Cd6Zn3HgSe2Te8 (Pm) / DFT-PBEsol / average nearest-neighbor distance around Hg (CN = 4): 2.798 Å / average nearest-neighbor distance around Zn (CN = 4): 2.660 Å
cadmium mercury telluride (CdHgTe2) (Pmn2_1) / DFT-PBEsol / average nearest-neighbor distance around Hg (CN = 4): 2.831 Å